DFT results

Task: estimate the PBE+D3 result for tetragonal InGa₃Al₂N₆ (indium gallium aluminum nitride) (P-4m2, no. 115) (under biaxial strain of +3% in the (001) plane).
Answer: calculated smallest direct gap 1.442 eV

Task: estimate the DFT-PBEsol result for rhombohedral GaBP₂ (R3m, no. 160).
Answer: calculated smallest direct gap 1.211 eV